Computed values

We ran rev-vdW-DF2 on h-BN [P63/mmc] (-2.4% uniaxial strain along [0001], other dimensions held) and found that its energy relative to the unstrained cell is 0.854 meV/atom and its uniaxial stress, positive in tension is -1.003 GPa.
When TaW5Mo2 [No. 6] (+2% biaxial strain in the (010) plane, other dimensions held) is calculated with EAM (force field), the energy relative to the unstrained cell is 24.89 meV/atom and the mean in-plane stress, positive in tension is 11.84 GPa.
We ran MACE-MPA-0 (machine-learned potential) on ZnPdO2 [No. 53] (+2% biaxial strain in the (010) plane, other dimensions held) and found that its energy relative to the unstrained cell is 10.19 meV/atom and its mean in-plane stress, positive in tension is 6.217 GPa.
We ran PET-OMat-S+D3(BJ) (machine-learned potential) on Ga2In2AsSb3 [No. 6] (-1% biaxial strain in the (100) plane) and found that its energy relative to the unstrained cell is 1.924 meV/atom and its mean in-plane stress, positive in tension is -1.046 GPa.
We ran GGA-PBEsol on Bi3Se4Br [No. 12] (+1.6% uniaxial strain along [010], other dimensions held) and found that its energy relative to the unstrained cell is 1.601 meV/atom and its uniaxial stress, positive in tension is 1.163 GPa.
We ran GFN1-xTB (tight binding) on InGa3P4 [R3m] (+2.4% uniaxial strain along [1-100]) and found that its energy relative to the unstrained cell is 3.905 meV/atom and its uniaxial stress, positive in tension is 2.263 GPa.
We ran MACE-MPA-0 (machine-learned potential) on PdNi3 [No. 12] (+0.8% uniaxial strain along [001]) and found that its energy relative to the unstrained cell is 0.318 meV/atom and its uniaxial stress, positive in tension is 1.064 GPa.
We ran GFN1-xTB (tight binding) on Sn5Si7 [No. 8] (+2% biaxial strain in the (001) plane) and found that its energy relative to the unstrained cell is 7.205 meV/atom and its mean in-plane stress, positive in tension is 2.239 GPa.
When B1 lead selenide (+1% biaxial strain in the (111) plane) is calculated with GGA-PBEsol, the energy relative to the unstrained cell is 1.348 meV/atom and the mean in-plane stress, positive in tension is 0.712 GPa.
When PbSnSSe [Pmm2] (-4.5% uniaxial strain along [001]) is calculated with GGA-PBEsol, the energy relative to the unstrained cell is 7.894 meV/atom and the uniaxial stress, positive in tension is -2.068 GPa.
We ran GGA-PBEsol on Sc3AlN4 [No. 123] (+1.2% uniaxial strain along [110]) and found that its energy relative to the unstrained cell is 1.577 meV/atom and its uniaxial stress, positive in tension is 4.087 GPa.
When Sn2CSi5 [No. 35] (-3% uniaxial strain along [100]) is calculated with PET-OMAD-S (machine-learned potential), the energy relative to the unstrained cell is 6.525 meV/atom and the uniaxial stress, positive in tension is -3.147 GPa.